Calculated properties

Q: What does r²SCAN + transition-state theory give for a V_O+2H complex in a-InGaO (In:Ga = 1:1) (site average) (remark: a learned potential made the glass; not checked against measurements)?
A: The log10 k, k in s⁻¹, for the lowest-barrier conversion of two H on metals into one H on metal and one hydroxyl, charge state 0, 250 °C is 1.5.

Task: estimate the r²SCAN+rVV10 on rev-vdW-DF2 geometries result for an ordered monolayer of the sulfonic acid C8H18O3S (R-SO3H → RSO3* + ½ H2, R = octyl) on Ag(111) (clean surface) (molecular coverage 3.97 nm⁻², 2 per periodic cell) (remark: not checked against measurements).
Answer: energy change per molecule on reaction of the gas with the uncoated surface (negative if energy is released) -1.69 eV and bare-substrate work function 4.55 eV

Q: What does r²SCAN-D4//ωB97X-D3(BJ) (ωB97X-V for some structures) give for the vapor-phase conversion of MoF₅ and SiH₂Cl₂ into MoHF₄ and SiHCl₂F by exchange of ligands (remark: not checked against measurements)?
A: The enthalpy of activation at 298 K (doublet pathway, from separated reactants) is 27.2 kJ/mol.

Q: What does DFT (r2SCAN) give for an H atom (of a hydroxyl; nearest O at 0.972 and 2.15 Å; its O has Zn at 1.90 Å (which has 4 O), In at 2.14 Å (5 O)) at interstitial H (charge +1; as a hydroxyl; nearest metals Zn at 2.5 Å, In at 2.7 Å, Zn at 3.0 Å, Zn at 3.1 Å and Ga at 3.4 Å) in low-density a-InGaZnO₄ (ρ = 5.24 g/cm³) (remark: such values missed their lab check, which had only other elements; a learned potential made the glass; includes a lasting rearrangement of the glass)?
A: The ²H quadrupole coupling C_Q (eQV_zz/h) is 0.277 MHz and the quadrupolar asymmetry is 0.09.

Q: What does PBEsol on r²SCAN geometries give for beryllium diffusion by exchange with a vacancy in zirconium [P6₃/mmc] (substitutional on the Zr site, paired with V_Zr) (remark: the same calculation in r2SCAN missed its lab check on differences between solutes)?
A: The Ea for diffusion, equilibrium cv is 3.17 eV and the diffusion activation energy at constant vacancy concentration is 0.99 eV.

Task: estimate the RPBE at r²SCAN's lattice result for Si on Ga's site next to a vacancy of Ga in zinc-blende GaP [F-43m] (charge 0, Cs symmetry, local vibrational mode: the 3rd highest of 4) (remark: the ground state's spin is unsure).
Answer: vibrational wavenumber in the harmonic approximation using a cell with 64 sites and a single k point 436 cm⁻¹

Q: What does r²SCAN molecular dynamics give for the recoil ejection of GeH from the surface of Ge(100)-(2×1), with one H on each dimer atom (kick along the outward normal to the group GeH as a whole, which has 3 Ge-Ge bonds to the surface and whose Ge lies 1.45 Å below the highest atom, 1.28 nm² cell at 0 K, one trajectory after a recoil of 8.04 eV)?
A: The perpendicular kinetic energy E⊥ of GeH at 121.57 fs is 1.38 eV, the perpendicular kinetic energy E⊥ of GeH at 149.39 fs is 1.09 eV and the perpendicular kinetic energy E⊥ of GeH at 181.88 fs is 0.82 eV.

Q: What does transition-state theory on RPBE//r²SCAN+rVV10 give for the reaction CH3* + H* → CH4(g) (recombinative desorption) at two top atoms that face each other across a trough (Si-CH3 and Si-H) on Si(110) surface with all other surface sites capped by H (1.25 nm² surface cell) (remark: r2SCAN+rVV10 missed its lab check on barriers)?
A: The log10 k (s⁻¹) for barrier crossing from the initial state of the path, 400 °C is -7.1, the log10 k (s⁻¹) for barrier crossing from the initial state of the path, 600 °C is -2.4, the log10 k (s⁻¹) for barrier crossing from the initial state of the path, 800 °C is 0.5 and the log10 k (s⁻¹) for barrier crossing from the initial state of the path, 1000 °C is 2.6.

Q: What does HSE06 on r²SCAN+rVV10 geometries give for 2H-WS2 (P63/mmc) with Se on 6.25% of the S sites (2.3×10²¹ cm⁻³) (bulk layered crystal, periodic array of neutral dopants, at the undoped r2SCAN+rVV10 lattice, no spin-orbit coupling) (remark: not checked against measurements)?
A: The host-band free-carrier count per dopant is 0.00, the calculated bandgap of the undoped material is 1.576 eV and the calculated eigenvalue gap between occupied and empty bands of the doped system on the k-mesh used is 1.528 eV.

Q: What does r²SCAN+rVV10 with HSE06 band edges give for Cr_Ge in cristobalite-like germanium(IV) selenide [I4̄2d] (remark: a charge may not be stable; this method missed its lab check)?
A: The lowest thermodynamically stable charge state is -3 e.

Q: What does HSE06 on r²SCAN geometries give for an O atom (bonded to 3 Ga; 2.97 Å from the defect) at an O vacancy holding two H (charge 0; as two H on metals; the missing O was bonded to 2 Ga and 2 Zn; nearest metals Ga at 2.2 Å, Ga at 2.4 Å, Zn at 2.5 Å, Zn at 2.6 Å and Ga at 3.6 Å) in a-Ga-Zn-O (cation ratio Ga:Zn = 2:1) (remark: such values missed their lab check; a learned potential made the glass; the sign means little, as η is near 1)?
A: The electric quadrupole coupling constant C_Q of the O-17 nucleus is 4.87 MHz.

Task: estimate the PBEsol on rescaled r²SCAN geometries result for the B-C pair (interstitial B and interstitial C) in elemental ruthenium [P6₃/mmc] (96-site supercell, B–C distance 2.74 Å, 2 shared host neighbors, B coordinated by 6 Ru and C by 6 Ru) (remark: not checked against measurements; may not be converged with the cell's size).
Answer: Eb (positive if bound) -0.217 eV

Task: estimate the r²SCAN on r²SCAN+rVV10 geometries result for a Cl atom (bonded to Si, and to Hf of the surface; Cl-Si 2.30 Å, Cl-surface Hf 2.69 Å) of intact adsorbed SiMeCl3 on hydroxylated m-HfO₂(1̄11) with terminal and bridging OH coverages of 2.3 and 2.3 nm⁻² (surface coverage 0.76 nm⁻²) (remark: at best metastable, as a reacted form is lower).
Answer: ground-state QTAIM charge of Cl -0.73 e, Bader charge on Cl in the core-hole state, including the charge of the hole -0.01 e and extra electrons in the adsorbate's Bader volumes with the core hole relative to the ground state (overestimate of charge transfer) 0.16

Task: estimate the r²SCAN ΔSCF result for a Ga atom (neighbours O at 1.86, 1.87 and 1.88 Å; H at 1.57 Å; nearest metal Zn at 3.15 Å; 1.57 Å from the defect) at an O vacancy with one H 3.5 Å away (charge -1; as H on metal; the missing O was bonded to 1 Ga and 3 Zn; the metals nearest to the vacant site are Zn at 1.5 Å, Ga at 1.7 Å, Zn at 2.0 Å, In at 3.3 Å and Ga at 3.5 Å) in a-In–Ga–Zn–O with cation ratio In:Ga:Zn = 3:2:1 (remark: not checked against measurements; a learned potential made the glass; metals trap two of the electrons, and in HSE06 such forms are almost never as stable as charge +1; without the cell's charged background, about 0.2 eV higher per unit of positive charge).
Answer: ΔEB(Ga 2p) with respect to the pristine-film Ga average -0.24 eV

Q: What does DFT (r2SCAN) give for wurtzite CdS (P63mc) with In on 1.39% of the Cd sites (2.8×10²⁰ cm⁻³) (periodic array of neutral dopants, at the undoped r2SCAN+rVV10 lattice, no spin-orbit coupling) (remark: the same calculation in HSE06 missed its lab check)?
A: The calculated bandgap shift upon doping, measured between the host-like band edges is -0.037 eV.

Q: What does r²SCAN+rVV10 give for a short-circuited Au(001)/PbTiO₃(001)/Au(001) capacitor with a tetragonal P4mm film (17 cation planes thick, TiO₂-terminated, fcc Au electrodes strained to the film, abrupt single-domain model) (remark: not checked against measurements; the electrode is strained by up to 5.7%; sensitive to the k-mesh; a band edge is near the Fermi level in r2SCAN+rVV10, so carriers may spill into the film)?
A: The electric displacement D at the film center is 73.9 μC cm⁻².

Q: What does HSE06 on r²SCAN geometries give for Li on Ga's site at the threading screw (c-type) dislocation in GaN [P63mc] (Burgers vector [0001], line along [0001], lowest core structure found, one defect per 10.4 Å of line) (remark: the same calculation in r2SCAN missed its lab check in Si)?
A: The segregation energy from the bulk (charge state -2) to the dislocation core (charge state +1), Fermi level at mid-gap, sign chosen so that positive means attraction is 3.71 eV, the dislocation binding energy of the defect with charge +1, positive if attractive is 6.90 eV, the dislocation binding energy of the defect with charge 0, positive if attractive is 4.78 eV and the dislocation binding energy of the defect with charge -2, positive if attractive is 1.51 eV.

Q: What does rev-vdW-DF2 on r²SCAN+rVV10 geometries give for the reaction Si-O + H2 → Si-H + H-O of one molecule with one Si-O bond in a-MgSiO₃ (for cleavage of one typical Si–O bond of length 1.68 Å, Si center bound to 4 O, departing O bound to 2 Si and 1 Mg, angles at O of 90° and 154° to the bond) (remark: not checked against measurements; a learned potential made the glass; the search is unsure in glasses with a metal)?
A: The energy of the unreacted molecule adjacent to the bond vs. the isolated molecule and guest-free glass is -0.03 eV.

Q: What does optB88-vdW//rev-vdW-DF2 give for the reaction OH* → H* + O* on Ru/Si-terminated CsCl-type RuSi(110) precovered with 13.4 O per nm² (surface cell area 0.97 nm²) (remark: the same calculation in rev-vdW-DF2 missed its lab check on clean surfaces' barriers; the layer has a lower arrangement that the search missed; the barrier may be too high, as the path starts above the reactants' lowest state; the surface itself rearranges; counts from the reactant's rearranged layer; the top may be too high, as its layer is in a higher form than the reactant's; may include a further rebuilding of the surface)?
A: The transition-state destabilization relative to the clean surface, both energies referenced to the gas (positive = less stable) is 0.24 eV.

Q: What does rev-vdW-DF2 give for the reaction SiH3CH3* → CH3* + SiH3* on Si-terminated IrSi(011) (axes b < a < c) precovered with 7.6 Si per nm² (surface cell area 1.57 nm²) (remark: this method missed its lab check on clean surfaces' barriers; the surface itself rearranges; it binds differently on the clean surface)?
A: The transition-state destabilization relative to the clean surface, both energies referenced to the gas (positive = less stable) is 0.03 eV.

Task: estimate the r²SCAN ΔSCF on HSE06 geometries result for an O atom (bonded to 1 Si at 1.58 Å and 1 Ga at 1.80 Å with an angle of 124°; 3.1 Å from the defect's centre; 1.4 Å into the amorphous SiO2 from the interface at the N face (000-1) of Al0.25Ga0.75N) at an N dangling bond (backed by two Ga and one Al) with O in place of the N (charge 0; 1.1 Å into the Al0.25Ga0.75N from the interface at the N face (000-1) of Al0.25Ga0.75N) in a stack of SiO₂/Al₀.₂₅Ga₀.₇₅N (polar faces) (remark: atoms' shifts narrowly missed their lab check; one small model of the interface).
Answer: ΔBE (O 1s, same atom, with defect minus without) -0.10 eV

Task: estimate the ωB97M-V//ωB97X-D3(BJ) result for the gas-phase protolysis Sn(CH3O)2(CH3)2 + CH3OH → Sn(CH3O)3(CH3) + CH4.
Answer: heat of reaction ΔH at 298 K -43.5 kJ/mol, Gibbs free energy change for the reaction at 100 °C and 1 bar -28.1 kJ/mol, Gibbs free energy change for the reaction at 200 °C and 1 bar -24.3 kJ/mol, Gibbs free energy change for the reaction at 300 °C and 1 bar -20.6 kJ/mol and Gibbs free energy change for the reaction at 400 °C and 1 bar -16.8 kJ/mol

Q: What does HSE06 (relaxed in HSE06) give for a single Cl-for-O substitution in an amorphous oxide with cation composition In:Ga:Zn = 1:3:6 (at the oxygen site bound to gallium at 1.82 and 1.83 Å and to zinc at 1.98 Å before defect formation) (remark: a learned potential made the glass; not checked against measurements; one site in one model; includes a lasting rearrangement of the glass)?
A: The Fermi level, counted upwards from the conduction band minimum, at which the ion takes two electrons and parts into a neutral O vacancy and a distant ion (charge +1) is -0.09 eV.

Q: What does hybrid DFT (HSE06) give for the (W_Hf + Al_Hf) complex in hafnium zirconate [Pc] (polar orthorhombic phase, Hf and Zr in alternate (001) planes, charge -2, spin 3/2, about C1 symmetry, nucleus: Hf with 7 O at 2.03 to 2.27 Å, 3.41 Å from the atom with the most spin) (remark: hardly checked against measurements for such a metal; the isotropic part lacks core polarization)?
A: The smallest-magnitude principal value of the ¹⁷⁷Hf hyperfine tensor is 4.80 MHz, the ¹⁷⁷Hf principal hyperfine coupling constant (middle by magnitude) is 5.11 MHz and the largest-magnitude principal value of the ¹⁷⁷Hf hyperfine tensor is 5.60 MHz.

Task: estimate the PBE0-D3(BJ)/SMD//B3LYP-D4 result for the aqueous cleavage of the Ge-O bond of Ge(OH)3-OGe(OH)3 (a cluster model of GeO2) by HF2⁻ (no further explicit waters, etchant at 1 mol/L, associative path) (remark: this method missed its lab check; the vibrations don't confirm a saddle; with so few waters the barrier may be far off).
Answer: ΔG‡ at 25 °C (maximum rise in G from the reactants or any prior minimum) 35.3 kJ/mol and log₁₀(k_TST/s⁻¹) per bond (25 °C, [etchant] = 1 M) 6.6

Task: estimate the ωB97X-D3(BJ) result for the transition state of the gas-phase silylation Ni(Me-amd)2 + Si2H6 → Ni(Me-amd)(SiH3) + SiH3N(C(CH3)(NCH3))(CH3) (singlet path, step 2 of 2; Me-amd: N,N'-dimethylacetamidinate) (remark: spin-contaminated).
Answer: modulus of the imaginary frequency ω‡ 79 cm⁻¹, Ni···Si separation in the additional bonding contact between the reactants 2.20 Å, Mayer bond index of the additional Ni–Si bond joining the two reactants 0.73, N···Si separation in the additional bonding contact between the reactants 2.29 Å, Mayer bond index of the additional N–Si bond joining the two reactants 0.28 and Hirshfeld charge of the first reactant fragment 0.12 e

Task: estimate the DD-RSH-CAM result for Mnᵢ in monoclinic diarsenic triselenide.
Answer: nearest-neighbor Mn-Se distance (charge state +2) 2.68 Å, nearest-neighbor Mn-Se distance (charge state 0) 2.66 Å and nearest-neighbor Mn-Se distance (charge state -3) 2.55 Å

Task: estimate the r²SCAN+rVV10 result for a neutral B atom on In's site in pristine mixed-dimer-terminated InP(001)-2×4 (2.77 nm² surface cell).
Answer: average bond length between B in the outermost atomic layer and its host neighbors 2.17 Å, mean length of the B atom's bonds to the host (in the second atomic layer (a fourfold site next to two cations)) 2.20 Å, mean length of the B atom's bonds to the host (in the second atomic layer (a threefold site next to one cation)) 2.09 Å, mean length of the B atom's bonds to the host in the fourth atomic layer 2.05 Å and mean bond length ⟨d(B–host)⟩ for B at a site in the 6th atomic layer 2.08 Å

Task: estimate the HSE06 on r²SCAN geometries result for InP (F-43m) with 6.25% of the In atoms replaced by Hg (1.2×10²¹ cm⁻³) (ordered neutral dopants, r2SCAN+rVV10 lattice parameters of the pristine host, spin-orbit coupling neglected) (remark: not checked against measurements).
Answer: Fermi energy measured down from the top of the valence band in the dopant-free host with as many holes and a uniform neutralizing background 0.289 eV

Q: What does r²SCAN+rVV10 give for the etch step (*Si)2(*SiCl)GeCl + H(g) → (*Si)(*SiCl)GeHCl + *Si• (H• breaking the Ge-Si back bond, from the Ge side) on Si0.5Ge0.5(100)-(2×1), with one Cl on each dimer atom (at a site with one Ge that starts bonded to Cl at 2.16, Si at 2.40, Si at 2.41 and Si at 2.46 Å, whose 2.41 Å bond breaks, 1.22 nm² cell) (remark: this method missed its lab check on barriers; for an etchant aimed at that atom, though a free one may go elsewhere; no saddle was found; one random arrangement of the alloy; semilocal DFT tends to lower or remove radicals' barriers)?
A: The activation energy relative to the start of the reaction path is 0.00 eV.

Q: What does binary-encounter-Bethe (BEB) theory on Hartree-Fock orbitals with an ωB97M-V threshold give for gaseous P(NMe2)3 (name: tris(dimethylamino)phosphine) (remark: this method missed its lab check)?
A: The maximum total electron ionization cross section σ_max is 26.4 Å².

Q: What does DFT (r2SCAN) give for Sr/W co-doped orthorhombic Pbcn HfO₂ with 3.12% Sr and 3.12% W on the cation sites (relaxed lattice parameters and positions (zero stress), one Hf₃₀SrWO₆₄ SQS, no configurational averaging) (remark: not checked against measurements)?
A: The shortest edge length of the pseudo-cubic unit cell is 4.921 Å, the bpc (apc ≤ bpc ≤ cpc) is 5.228 Å and the length of the longest pseudocubic cell edge is 5.739 Å.